DFT results

Within DFT (r2SCAN), YRhBC (P4/nmm) is found to have an ε1 at 633 nm of -0.96 and an imaginary part of the dielectric constant at a wavelength of 633 nm of 13.